formula; system; theory; remark; result
low quartz (silica); Ag_Si, -2 charge state, S = 1/2, symmetry close to C2; HSE; -; "total net spin on silver atoms 0.59 electrons; total net spin on oxygen atoms 0.40 electrons; total net spin on silicon atoms 0.01 electrons"
silicon (Si); H_i–Ag_Si complex, spin-1/2 center with charge -1, near-Cs symmetry; HSE; not fully relaxed; "total net spin on silver atoms 0.15 electrons; total net spin on hydrogen atoms 0.02 electrons; total net spin on silicon atoms 0.82 electrons"